PBE+D3(BJ) predicts that HfO8Si2Ta [C2/m] (ε_biax = -1.5% in the (100) plane) (remark: doubtful) has an electronic density of states near the Fermi level (within about 0.4 eV) of 0.082 states/eV per atom.
r2SCAN gives CdPbTe2 [R-3m] (uniaxial strain ∥ [0001]: -2.4%) (remark: doubtful: the gap is so narrow that the bands may be crossed or inverted) a calculated bandgap energy of 0.03 eV.
PBEsol gives rutile TiO2 [P42/mnm] (+4.5% shear strain between [001] and [100]) (remark: doubtful) a me* of 0.81 m_0. Experimentally, unstrained TiO2 (anatase, I41/amd) has an electron mass of 1 m_e (approximate).
LAK gives BiSbSeTe2 [C2/m] (67% unlike-species pairs, C2/m ordering) (remark: doubtful: it includes the strain energy of another functional's geometry) a formation enthalpy of -0.11 eV/atom.